DFT results

According to rev-vdW-DF2, S substituting for Te (site 1 of 3) in Sn4Te5 (P-3m1) (20% S) has a DOS near EF (about ±0.4 eV) of 0.481 states/eV per atom. At the TASK level, a two-dimensional structure of Hf2TiS5Se shows an E_vac − E_CBM of 5.35 eV.